First-principles data

With scalar-relativistic r²SCAN, we obtain for an isolated H⁰–Cr⁰ atom pair (spin treatment: unrestricted, state: lowest found) a net number of unpaired spins (0.25 Å apart) of 5, a net number of unpaired spins (0.3 Å apart) of 5, a net number of unpaired spins (0.35 Å apart) of 5, a net number of unpaired spins (0.4 Å apart) of 5, a net number of unpaired spins (0.45 Å apart) of 5 and a net number of unpaired spins (0.5 Å apart) of 5.
With scalar-relativistic Hartree-Fock, we obtain for an isolated H⁰–Rh⁰ atom pair (spin treatment: unrestricted, state: lowest found) (remark: unlike r2SCAN's) a net number of unpaired spins (0.25 Å apart) of 2.
With scalar-relativistic r²SCAN, we obtain for an isolated K⁰–Ag⁰ atom pair (spin treatment: unrestricted, state: lowest found) a net number of unpaired spins (0.8 Å apart) of 0.00, a net number of unpaired spins (0.9 Å apart) of 0.00, a net number of unpaired spins (1 Å apart) of 0.00, a net number of unpaired spins (1.1 Å apart) of 0.00, a net number of unpaired spins (1.2 Å apart) of 0.00 and a net number of unpaired spins (1.3 Å apart) of 0.00.
Calculations on an isolated Ar⁰–Ba⁰ atom pair (spin treatment: unrestricted, state: lowest found) with scalar-relativistic r²SCAN yield a net number of unpaired spins (1.5 Å apart) of 2, a net number of unpaired spins (1.6 Å apart) of 0.00, a net number of unpaired spins (1.8 Å apart) of 0.00, a net number of unpaired spins (2 Å apart) of 0.00, a net number of unpaired spins (2.2 Å apart) of 0.00 and a net number of unpaired spins (2.4 Å apart) of 0.00.
Calculations on an isolated Ni⁰–Rb⁰ atom pair (spin treatment: unrestricted, state: lowest found) with scalar-relativistic LDA (remark: unlike r2SCAN's) yield a net number of unpaired spins (0.4 Å apart) of 1.
With scalar-relativistic r²SCAN, we obtain for an isolated F⁰–La⁰ atom pair (spin treatment: unrestricted, state: lowest found) a net number of unpaired spins (0.6 Å apart) of 2, a net number of unpaired spins (1 Å apart) of 2 and a net number of unpaired spins (1.1 Å apart) of 2.
Calculations on an isolated He⁰–Ag⁰ atom pair (spin treatment: unrestricted, state: lowest found) with scalar-relativistic r²SCAN yield a net number of unpaired spins (1.3 Å apart) of 1, a net number of unpaired spins (1.4 Å apart) of 1, a net number of unpaired spins (1.5 Å apart) of 1, a net number of unpaired spins (1.6 Å apart) of 1, a net number of unpaired spins (1.8 Å apart) of 1 and a net number of unpaired spins (2 Å apart) of 1.
With scalar-relativistic PBE0, we obtain for an isolated Mn⁰–Cs⁰ atom pair (spin treatment: unrestricted, state: lowest found) (remark: unlike r2SCAN's) a net number of unpaired spins (1.5 Å apart) of 2, a net number of unpaired spins (1.6 Å apart) of 2 and a net number of unpaired spins (3.25 Å apart) of 6.
With scalar-relativistic r²SCAN, we obtain for the isolated neutral Nb–Nb diatomic system (spin treatment: unrestricted, state: lowest found) a net number of unpaired spins (0.3 Å apart) of 0.00, a net number of unpaired spins (0.35 Å apart) of 2, a net number of unpaired spins (0.4 Å apart) of 2, a net number of unpaired spins (0.6 Å apart) of 0.00, a net number of unpaired spins (0.7 Å apart) of 0.00 and a net number of unpaired spins (0.8 Å apart) of 0.00.
Calculations on an isolated pair of neutral Be and Al atoms (lowest electronic state found, spin-unrestricted) with scalar-relativistic CCSD(T) (remark: unlike r2SCAN's) yield a net number of unpaired spins (1.8 Å apart) of 1.
With scalar-relativistic r²SCAN, we obtain for an isolated pair of neutral Be and Cr atoms (lowest electronic state found, spin-unrestricted) a net number of unpaired spins (2 Å apart) of 6 and a net number of unpaired spins (2.2 Å apart) of 6.
With scalar-relativistic LDA, we obtain for an isolated S⁰–Cr⁰ atom pair (spin treatment: unrestricted, state: lowest found) (remark: unlike r2SCAN's) a net number of unpaired spins (0.4 Å apart) of 0.00, a net number of unpaired spins (0.8 Å apart) of 2, a net number of unpaired spins (0.9 Å apart) of 0.00, a net number of unpaired spins (1.2 Å apart) of 2, a net number of unpaired spins (1.4 Å apart) of 2 and a net number of unpaired spins (1.5 Å apart) of 2.
With scalar-relativistic LDA, we obtain for an isolated Ba⁰–Ta⁰ atom pair (spin treatment: unrestricted, state: lowest found) (remark: unlike r2SCAN's) a net number of unpaired spins (1.3 Å apart) of 1, a net number of unpaired spins (1.8 Å apart) of 1, a net number of unpaired spins (2 Å apart) of 1 and a net number of unpaired spins (2.2 Å apart) of 1.
Calculations on an isolated Br⁰–Rh⁰ atom pair (spin treatment: unrestricted, state: lowest found) with scalar-relativistic ωB97M-V (remark: the basis may hold a barely bound electron too tightly; unlike r2SCAN's) yield a net number of unpaired spins (0.35 Å apart) of 2 and a net number of unpaired spins (0.4 Å apart) of 0.00.
Calculations on an isolated O⁰–Kr⁰ atom pair (spin treatment: unrestricted, state: lowest found) with scalar-relativistic MP2 (remark: unlike r2SCAN's) yield a net number of unpaired spins (0.25 Å apart) of 2.
With scalar-relativistic r²SCAN, we obtain for an isolated Se⁰–La⁰ atom pair (spin treatment: unrestricted, state: lowest found) a net number of unpaired spins (0.3 Å apart) of 1, a net number of unpaired spins (0.35 Å apart) of 1, a net number of unpaired spins (0.4 Å apart) of 1, a net number of unpaired spins (0.45 Å apart) of 1, a net number of unpaired spins (0.5 Å apart) of 1 and a net number of unpaired spins (0.6 Å apart) of 5.
Calculations on an isolated pair of neutral Ti and Ge atoms (lowest electronic state found, spin-unrestricted) with scalar-relativistic ωB97M-V (remark: unlike r2SCAN's) yield a net number of unpaired spins (2 Å apart) of 0.00.
Calculations on an isolated N⁰–K⁰ atom pair (spin treatment: unrestricted, state: lowest found) with scalar-relativistic r²SCAN yield a net number of unpaired spins (1.4 Å apart) of 0.00, a net number of unpaired spins (1.5 Å apart) of 0.00, a net number of unpaired spins (1.6 Å apart) of 0.00, a net number of unpaired spins (1.8 Å apart) of 2, a net number of unpaired spins (2 Å apart) of 2 and a net number of unpaired spins (2.2 Å apart) of 2.
Calculations on an isolated Sc⁰–Cu⁰ atom pair (spin treatment: unrestricted, state: lowest found) with scalar-relativistic r²SCAN yield a net number of unpaired spins (0.2 Å apart) of 4, a net number of unpaired spins (0.25 Å apart) of 2, a net number of unpaired spins (0.3 Å apart) of 2, a net number of unpaired spins (0.4 Å apart) of 0.00, a net number of unpaired spins (0.45 Å apart) of 0.00 and a net number of unpaired spins (0.5 Å apart) of 2.
Calculations on an isolated He⁰–Cd⁰ atom pair (spin treatment: unrestricted, state: lowest found) with scalar-relativistic r²SCAN yield a net number of unpaired spins (1.3 Å apart) of 0.00, a net number of unpaired spins (1.4 Å apart) of 0.00, a net number of unpaired spins (1.5 Å apart) of 0.00, a net number of unpaired spins (1.6 Å apart) of 0.00, a net number of unpaired spins (1.8 Å apart) of 0.00 and a net number of unpaired spins (2 Å apart) of 0.00.
Calculations on an isolated Ca⁰–Re⁰ atom pair (spin treatment: unrestricted, state: lowest found) with scalar-relativistic ωB97M-V (remark: unlike r2SCAN's) yield a net number of unpaired spins (2.4 Å apart) of 5.
Calculations on an isolated La⁰–Os⁰ atom pair (spin treatment: unrestricted, state: lowest found) with scalar-relativistic MP2 (remark: less sure, as one determinant describes the pair poorly; unlike r2SCAN's) yield a net number of unpaired spins (0.8 Å apart) of 1.
With scalar-relativistic r²SCAN, we obtain for an isolated B⁰–Co⁰ atom pair (spin treatment: unrestricted, state: lowest found) a net number of unpaired spins (0.1 Å apart) of 2, a net number of unpaired spins (0.125 Å apart) of 2, a net number of unpaired spins (0.15 Å apart) of 2, a net number of unpaired spins (0.2 Å apart) of 2, a net number of unpaired spins (0.25 Å apart) of 0.00 and a net number of unpaired spins (0.3 Å apart) of 0.00.
Calculations on an isolated Ge⁰–Au⁰ atom pair (spin treatment: unrestricted, state: lowest found) with scalar-relativistic r²SCAN yield a net number of unpaired spins (0.9 Å apart) of 1, a net number of unpaired spins (1 Å apart) of 3, a net number of unpaired spins (1.1 Å apart) of 3, a net number of unpaired spins (1.2 Å apart) of 1, a net number of unpaired spins (1.3 Å apart) of 1 and a net number of unpaired spins (1.4 Å apart) of 1.
With scalar-relativistic r²SCAN, we obtain for an isolated N⁰–Ca⁰ atom pair (spin treatment: unrestricted, state: lowest found) a net number of unpaired spins (0.1 Å apart) of 3, a net number of unpaired spins (0.125 Å apart) of 3, a net number of unpaired spins (0.15 Å apart) of 3, a net number of unpaired spins (0.2 Å apart) of 3, a net number of unpaired spins (0.25 Å apart) of 3 and a net number of unpaired spins (0.3 Å apart) of 1.
With scalar-relativistic r²SCAN, we obtain for an isolated pair of neutral Be and F atoms (lowest electronic state found, spin-unrestricted) a net number of unpaired spins (0.05 Å apart) of 1, a net number of unpaired spins (0.07 Å apart) of 1, a net number of unpaired spins (0.1 Å apart) of 1, a net number of unpaired spins (0.125 Å apart) of 1, a net number of unpaired spins (0.15 Å apart) of 1 and a net number of unpaired spins (0.2 Å apart) of 1.
Calculations on an isolated Ga⁰–Au⁰ atom pair (spin treatment: unrestricted, state: lowest found) with scalar-relativistic PBE0 (remark: unlike r2SCAN's) yield a net number of unpaired spins (1.2 Å apart) of 0.00.
With scalar-relativistic r²SCAN, we obtain for an isolated Ne⁰–Bi⁰ atom pair (spin treatment: unrestricted, state: lowest found) a net number of unpaired spins (0.25 Å apart) of 1, a net number of unpaired spins (0.3 Å apart) of 1, a net number of unpaired spins (0.35 Å apart) of 1, a net number of unpaired spins (0.4 Å apart) of 1, a net number of unpaired spins (0.45 Å apart) of 1 and a net number of unpaired spins (0.5 Å apart) of 1.
Calculations on an isolated pair of neutral Ti and Ru atoms (lowest electronic state found, spin-unrestricted) with scalar-relativistic PBE0 (remark: unlike r2SCAN's) yield a net number of unpaired spins (0.45 Å apart) of 2 and a net number of unpaired spins (0.5 Å apart) of 2.
With scalar-relativistic r²SCAN, we obtain for an isolated Ar⁰–Mn⁰ atom pair (spin treatment: unrestricted, state: lowest found) a net number of unpaired spins (1.8 Å apart) of 5, a net number of unpaired spins (2 Å apart) of 5, a net number of unpaired spins (2.2 Å apart) of 5, a net number of unpaired spins (2.4 Å apart) of 5, a net number of unpaired spins (2.6 Å apart) of 5 and a net number of unpaired spins (2.8 Å apart) of 5.
Calculations on an isolated K⁰–Kr⁰ atom pair (spin treatment: unrestricted, state: lowest found) with scalar-relativistic r²SCAN yield a net number of unpaired spins (0.6 Å apart) of 1, a net number of unpaired spins (0.7 Å apart) of 1, a net number of unpaired spins (0.8 Å apart) of 1, a net number of unpaired spins (0.9 Å apart) of 1, a net number of unpaired spins (1 Å apart) of 3 and a net number of unpaired spins (1.1 Å apart) of 3.
With scalar-relativistic PBE0, we obtain for an isolated Co⁰–Sb⁰ atom pair (spin treatment: unrestricted, state: lowest found) (remark: unlike r2SCAN's) a net number of unpaired spins (1.4 Å apart) of 4 and a net number of unpaired spins (1.5 Å apart) of 4.